First-principles data

When the nickel sulfide Ni₅S₈ [C2/m] is calculated with r²SCAN, the average distance from S to its 3 nearest neighbors is 2.240 angstrom.
We ran vdW-DF2 on the (100) surface of NiCu [Pnma] (10.5 Å film) and found that its work function is 5.20 eV.
When a Sb-on-Te substitution in Sc₂GeTe [R3̄m] (1 in 7) is calculated with mBEEF (remark: doubtful: it includes the strain energy of another functional's geometry), the ΔE_sub is 1.16 eV.
When the calcium zirconium phosphide CaZrP₂ [R3̄m] is calculated with HSE12s, the N(E) within ~0.4 eV of E_F is 0.091 states/eV per atom.
We ran HSEsol on Cu2C3S3 [P-1] and found that its N(E) within ~0.4 eV of E_F is 0.113 states/eV per atom.
When neutral interstitial Ga in titanium gallium carbide Ti₃GaC [Cmmm] (30-atom cell, from the pure elements) is calculated with r²SCAN, the formation energy is 1.29 eV.
We ran r²SCAN on In substituting for Pt in Ca7CuPt2O12 [C2] (1 in 4) and found that its lattice parameter a is 9.194 angstrom, its b is 9.449 angstrom, its lattice parameter c is 6.506 angstrom, its average of the 6 shortest interatomic distances from the doping site is 2.164 angstrom and its relative change in volume per atom is 2.308 %.
We ran HISS on a Ge-on-Ga substitution (site 3 of 4) in cadmium gallium aluminum oxide CdGa₅Al₅O₁₆ [Cm] (1 in 5) (remark: doubtful: the moment doesn't fit the electron count, so bands are partly filled on this k-mesh) and found that its calculated widest gap in the density of states around E_F is 2.627 eV, its calculated E_LUMO − E_HOMO is 0.000 eV, its M_tot per cell is 0.500 Bohr magnetons and its largest on-site spin moment is 0.136 Bohr magnetons.
When a (001) film of Pd₂Al intermetallic (about 15 Å thick, with Ag for the outermost Pd) is calculated with GGA-PBEsol, the ⟨d_NN⟩ is 2.582 angstrom, the out-of-plane distance between the outermost atoms is 13.34 angstrom and the first-neighbor distance from a substitutional site to the film's host atoms is 2.720 angstrom.
When a neutral In vacancy (site 1 of 5) in In2PAs [Pmm2] (32-atom cell, from the pure elements) is calculated with BEEF-vdW (remark: doubtful: it includes the strain energy of another functional's geometry), the formation energy is 2.50 eV.
When a Zr-on-W substitution in VWCr₂ intermetallic [P4/mmm] (1 in 8) is calculated with r²SCAN+SOC, the ΔE_sub is 1.34 eV.
When a neutral Cl vacancy defect (1-fold site) in cesium thallium chloride Cs₂TlCl₅ [I4mm] (32-atom cell, from the pure elements) is calculated with PET-OMat-S+D3(BJ) (machine-learned potential), the formation energy is 1.89 eV.
When a vanadium-on-Au substitution in A15 AuTa₃ (25% V) is calculated with WC, the N(E) within ~0.4 eV of E_F is 0.814 states/eV per atom.
When B2 CdDy is calculated with PBEsol+SOC, the N(E) within ~0.2 eV of E_F is 4.247 states/eV per atom, the largest on-site spin moment is 4.447 Bohr magnetons and the max. abs. orbital moment on a single atom is 3.454 Bohr magnetons.
We ran LDA on a neutral Ni vacancy defect in yttrium platinum nickel carbide Y₂PtNiC [P4/mmm] (30-atom cell, from the pure elements) (remark: doubtful: it includes the strain energy of another functional's geometry) and found that its formation energy is 3.34 eV.
When Sc2V3O8 [C2/m] is calculated with r²SCAN, the separation of the closest pair of atoms is 1.912 angstrom.